Calculated properties

Within r2SCAN on HSE06 geometries, Mn on Ga's site next to Zn on Ga's site in wurtzite GaN (P63mc) (charge -1, spin 2, about Cs symmetry, nucleus: Ga with 4 N at 1.95 Å, 3.2 Å from the atom with the most spin, mean of 2 alike) (remark: the isotropic part lacks core polarization; in a test radical the isotropic part was over 25% off the all-electron value) is found to have an isotropic hf interaction constant a of ⁶⁹Ga of 11.2 MHz and an axial hyperfine coupling constant b of ⁶⁹Ga (with A∥ = a + 2b) of 0.66 MHz.